Computed values

O vacancy near the interface of amorphous Al2O3 on the (001) surface of bixbyite In2O3, 0.0 Å into the amorphous Al2O3 from interface 2, total charge 0, reaction: the O vacancy + H2 → 2 H on its cations; HSE06 + transition-state theory with a kT/h prefactor (remark: one path at one site in one model; not checked against measurements); log10 of the zero-point-corrected forward rate per second (at 125 °C): 9.9; log10 of the zero-point-corrected forward rate per second (at 400 °C): 11.4; log10 of the zero-point-corrected reverse rate per second (at 125 °C): 4.6; log10 of the zero-point-corrected reverse rate per second (at 400 °C): 8.3
zinc blende AlP, In incorporated on the Al sublattice, neutral; r²SCAN; on-site force constant of In (in any direction): 10.2 eV/Å²
bare W(110) surface, reaction MeSO3H → CH3O3S* + H* (by C-H scission; MeSO3H = methanesulfonic acid), 1.13 nm² cell; r²SCAN+rVV10 (remark: not checked against measurements); reaction energy (from the separated reactants to the adsorbed products, with the surface annealed): -2.25 eV
CH adlayer on the Si-terminated TaSi2(10-12) surface, 1.53 nm² cell; rev-vdW-DF2 (remark: not checked against measurements); mean formation energy per adsorbate (0.7 per nm², against CH4(g) and H2(g)): 0.72 eV; mean formation energy per adsorbate (2.0 per nm², against CH4(g) and H2(g)): 0.72 eV; mean formation energy per adsorbate (3.9 per nm², against CH4(g) and H2(g)): 0.85 eV; mean formation energy per adsorbate (5.9 per nm², against CH4(g) and H2(g)): 0.99 eV
MoSi2 (I4/mmm), B randomly substituted for Si, 3.2 per 100 lattice sites, or 5% of the Si sites; GGA-PBEsol; typical distance from B to the nearest B: 5.10 Å; typical distance from B to the nearest Mo: 2.49 Å; typical distance from B to the nearest Si: 2.41 Å; typical distance from Mo to the nearest Mo: 3.16 Å; typical distance from Mo to the nearest Si: 2.58 Å; typical distance from Si to the nearest Si: 2.59 Å
amorphous SiO2 with 4.1 OH per nm², reaction O-[C3H9Si]* + TaCl5 → O-TaCl4* + [C3H9Si]Cl at a full inhibitor layer of (dimethylamino)trimethylsilane (bound by SiMe3(NMe2) + H* → SiC3H9* + C2H7N; 2.8 per nm²), less one molecule per cell,, 1.45 nm² cell; optB88-vdW//r²SCAN+rVV10 (remark: not checked against measurements; one patch of a glass that a learned potential made; the slab has a lower form); transition-state energy (relative to the separated reactants): 0.74 eV; activation barrier (from the adsorbed state): 1.66 eV; reaction energy (from the separated reactants to the adsorbed products): -0.31 eV; reaction energy (from the separated reactants to the separated products): -0.28 eV
bcc Li, r2SCAN structure; PBEsol + Boltzmann transport with a constant mean free path (remark: the same calculation in r2SCAN missed its lab check); apparent carrier density from the size of the mean Hall coefficient at 295 K: 4.76 ×10²² cm⁻³; Hall mobility at 295 K per nm of mean free path: 1.36 cm²/(V s)
gas-phase dissociation MeCH=NH → CH2CHNH + H, parent molecule: ethanimine; B2GP-PLYP-D3(BJ)//ωB97X-D3(BJ) (remark: not checked against measurements); bond dissociation energy at 0 K: 3.87 eV
SiH3N(CH3)2 adsorption on Ru/Si-terminated CsCl-type RuSi(110); r²SCAN+rVV10//rev-vdW-DF2 (remark: the same calculation in rev-vdW-DF2 missed its lab check on binding energies); harmonic free energy of adsorption at 10 Pa (200 °C): -0.88 eV; harmonic free energy of adsorption at 10 Pa (300 °C): -0.58 eV; harmonic free energy of adsorption at 10 Pa (400 °C): -0.28 eV
low-density a-InGaZnO4 model with ρ = 5.53 g·cm⁻³, Ga atom (bonded to 4 O; to 5 O without the defect; 2.34 Å from the defect) at an O vacancy (charge 0; the missing O was bonded to 1 In, 2 Ga and 1 Zn; nearest metals Zn at 1.5 Å, Ga at 1.7 Å, Ga at 2.3 Å, In at 2.4 Å and Ga at 3.7 Å); HSE06 on r²SCAN geometries (remark: such values missed their lab check; a learned potential made the glass); quadrupole coupling C_Q of ⁷¹Ga: 18.3 MHz
HfO2(-111) (monoclinic, clean surface), ordered monolayer of the thiol C12H23F3S (R-SH → RS* + H*, R = 12,12,12-trifluorododecyl, H* on a surface anion), 2.29 molecules per nm², 1 per cell; BEEF-vdW on rev-vdW-DF2 geometries (remark: this kind of calculation missed its lab check; such changes were mostly too negative); change in work function on coating (the step in the vacuum level, with no band bending): -0.36 eV
thermal ALD of RhAl on Al/Rh-terminated RhAl(110) from [RhCl(CO)2]2, then Al(CH3CH(CH2)CH3)3, doses: 10 Pa for 2 s then 100 Pa for 10 s, with 5 s purges; a mean-field microkinetic model on r²SCAN+rVV10//rev-vdW-DF2 (worse than guessing on published processes) (remark: this model missed its lab check; growth from the precursor alone may be false; the model has no sink for the precursor's carbon, so any that stays limits growth; unlimited, CVD-like growth from an endless supply of gas, off the film's composition, with solid C favoured; the amount may depend on the film's assumed reach; the co-reactant alone keeps depositing its own metal); net Al growth per cycle (400 °C): 900 atoms/nm²; net Rh growth per cycle (400 °C): 68 atoms/nm²
pristine bixbyite-type In2O3(111), C atom (in C2H5S; bonded to 3 H and C) of reacted EtSH (split into C2H5S (on In) and H (on O)), coverage 0.56 per nm²; r²SCAN ΔSCF on r²SCAN+rVV10 geometries (remark: its lab check passed, but had no case like this; other products may be lower); core-level C 1s binding energy (from the vacuum level of the adsorbate-free surface, calibrated to one measured line): 290.11 eV
Ge–H bond scission in GeF3-H by F⁻(aq), 3 further explicit waters, etchant at 1 mol/L, associative path; ωB97M-V/SMD//B3LYP-D4 (remark: this method missed its lab check; ωB97M-V's barriers for Ge and SiGe are far above those from measured etch rates); Gibbs energy barrier at 25 °C (largest rise from the reactants or any minimum reached first, even off the path): 96.2 kJ/mol; log10 of the Eyring rate per bond in s⁻¹ (25 °C, 1 mol/L of etchant): -4.1; log10 of the second-order Eyring rate constant per bond in L mol⁻¹ s⁻¹ (25 °C, dilute limit): 0.4
gas-phase dissociative ionization e⁻ + GeH2(NCMe) → GeH2⁺ (as loosely held pieces) + MeCN + 2 e⁻, NCMe: acetonitrile; CCSD(T)//ωB97X-D3(BJ) (remark: not checked against measurements); thermochemical threshold energy at 0 K: 9.52 eV
aqueous cleavage of the Si-Cl bond of Si(SiH3)3-Cl (a cluster model of silicon after a halogen's etch) by water (helped by F⁻), 3 further explicit waters, etchant at 1 mol/L, direct path with no adduct; PBE0-D3(BJ)/SMD//B3LYP-D4 (remark: this method missed its lab check; no saddle was found, so a constrained structure stands in for it); Gibbs energy of the transition state relative to the separated reactants (Si-O forms, Si-Cl breaks and H transfer, 25 °C): 42.7 kJ/mol
gas-phase reaction BMe3(thf) → BMe3 + THF, thf: tetrahydrofuran; ωB97M(2)//PBE0-D3(BJ) (remark: this method missed its lab check); bond dissociation enthalpy at 298 K: 34.9 kJ/mol
reaction Ir(chd)* → Ir* + chd* on Ir(111), chd: 1,3-cyclohexadiene; harmonic transition-state theory on rev-vdW-DF2 (remark: this method missed its lab check on barriers; DFT didn't follow the whole path); log10 of the forward rate constant in s⁻¹ (200 °C): 1.2; log10 of the forward rate constant in s⁻¹ (300 °C): 2.9; log10 of the forward rate constant in s⁻¹ (400 °C): 4.1; log10 of the backward rate constant in s⁻¹ (300 °C, per site at unit coverages): 8.5
P42/nmc tetragonal Hf0.5Zr0.5O2, Al on 6.25% of cation sites, compensating O vacancies on 1.56% of O sites, clamped to the polar phase's (111) plane at -1% biaxial strain, in its own lowest orientation, one quasi-random Hf15Zr15Al2O63 cell; GGA-PBEsol (remark: not checked against measurements; the tetragonal cell is distorted, and is tetragonal only on average); mean optical permittivity: 5.21
zinc-blende-type GaN alloyed with Mg and Zr at cation fractions of 25% and 25%, respectively, stress-free, one quasi-random Ga24Mg12Zr12N48 cell; LDA (remark: not checked against measurements); lattice constant a: 4.627 Å
amorphous ZrSiO4, reaction Zr-O + H2O → Zr-OH + H-O of one molecule with one Zr-O bond, at one 2.09 Å bond picked for a low transition state, with the attacked Zr bonded to 5 O, and the leaving O to 3 Zr at angles of 98° and 149° to the bond; PBE0-D3(BJ) on r²SCAN+rVV10 geometries (remark: the same calculation in r2SCAN+rVV10 missed its lab check on reaction energies; a learned potential made the glass; other bonds change too; the search is unsure in glasses with a metal; the attacked bond doesn't fully break); reaction energy (from the free gas and the empty glass, negative if favourable): -1.23 eV
reaction MoF6(g) + SiH2I2(g) → Mo(s) + SiF4(g) + 2 HF(g) + 2 I(g); RPBE//rev-vdW-DF2 (remark: this method missed its lab check, putting depositions too far uphill); electronic reaction energy: -0.20 eV; reaction free energy with each gas at 1 bar (200 °C): -1.72 eV; reaction free energy with each gas at 1 bar (300 °C): -2.06 eV; reaction free energy with each gas at 1 bar (400 °C): -2.40 eV
an isolated pair of neutral Ne and Zn atoms, lowest electronic state found, head-on collision, by centre-of-mass energy; scalar-relativistic Hartree-Fock (remark: not checked against measurements); distance of closest approach (at 1 eV): 2.066 Å; distance of closest approach (at 3 eV): 1.666 Å; distance of closest approach (at 10 eV): 1.340 Å; distance of closest approach (at 30 eV): 1.100 Å; distance of closest approach (at 100 eV): 0.855 Å; distance of closest approach (at 300 eV): 0.623 Å
2H-MoS2, K incorporated on the Mo sublattice; G0W0@r²SCAN + r²SCAN+rVV10 relaxation energies (remark: not converged with the cell's size; a charge may not be stable; a lower state may be missing; a doubtful quasiparticle; not checked against measurements); transition level above valence band (-2/-3): 1.48 eV